Computed values

* Y4Lu4C3N [C2/m]: DFT (r2SCAN) energy of formation -0.71 eV per atom